## trigonal BaW6Br3Cl11 (P31c)
r2SCAN results
modulus of rigidity (G): 6 GPa
Young's modulus of elasticity: 16 GPa